DFT results

CsLuScCAs (Pmm2) by B3LYP (remark: doubtful: it includes the strain energy of another functional's geometry) -> energy per atom referenced to the P4mm atomic arrangement -3.763 meV atom⁻¹